Simulation summary

Mo4PtNi (P2/m) was studied in DFT-PBEsol, where its volume per atom equals 14 Å³/atom.
Within vdW-DF-C09, 1T-hafnium(IV) sulfide (P-3m1, no. 164) is found to have a volume per atom of 21 Å³/atom.
Within DFT (r2SCAN), ZrNiGe (Pnma, no. 62) (uniaxial strain ∥ [100]: +2%) is found to have a volume per atom of 16 Å³/atom.
Within DFT-PBEsol, Rh3Al4 (R-3m, no. 166) is found to have a volume per atom of 15 Å³/atom.